compound & space group & theory & mean bond length between the Zn site and its 10 nearest neighbours [angstrom] \\
\hline
Ti2ZnBr4 & #12 & r2SCAN+rVV10 & 3.731 \\